compound  space group  method  result
tetragonal Gd2 Re3 Si5  P4/mnc  r2SCAN  N(E_F) with SOC 0.37 per eV per atom
rhombohedral Na4 O8 Pd3  R-3m  r2SCAN  Pd 4d PDOS per atom integrated over occupied states 7.9; centre of gravity of the occupied Pd 4d states with respect to the top of the valence band -3.87 eV; O 2p PDOS per atom integrated over occupied states 4.9; centre of gravity of the occupied O 2p states with respect to the top of the valence band -2.89 eV
monoclinic Ag1 Br6 Sc1 Tl1  C2  HSE06  computed smallest direct gap 0.79 eV; computed band gap in the presence of spin-orbit coupling 0.67 eV
Rh4Zn3Si  I4/mmm  r2SCAN  formation energy per atom -0.65 eV per atom